DFT results

## (101)-oriented alpha-cristobalite SiO$_{2}$ with 4.9 Q3 Si-OH surface sites per nm², band of the O-H stretch of weakly hydrogen-bonded OH bonded to Si (the 2nd highest in wavenumber of 3 such; one mode per cell) at the reacting site after the step O-H* + HfI4 → O-HfI3* + HI, 1.6 nm² surface cell
DFT-PBEsol results
remark: the product may have lower forms
mean length of the stretching bonds: 0.983 Å